Calculated properties

According to r2SCAN with half a core hole, an O atom (neighbours Zn at 1.90 Å (which has 4 O), Zn at 1.90 Å (4 O), Zn at 1.91 Å (4 O)) in amorphous gallium-zinc oxide (1:2 Ga:Zn) (defect-free, quenched sample 3, 1 eV broadening, energy scale calibrated to ZnO's measured peak) (remark: such values missed their lab check; a learned potential made the glass) has an oxygen K-edge XAS onset (0.25 Mb cross-section threshold) of 531.24 eV, a center of gravity of the O K-edge absorption from 528 to 548 eV of 538.79 eV, a 1st peak energy in O K-XANES (of 3 peaks) of 536.8 eV, an E_peak (O K-edge XAS, 2nd of 3 peaks) of 539.7 eV and an energy of the 3rd of 3 absorption maxima at the oxygen K edge of 541.9 eV.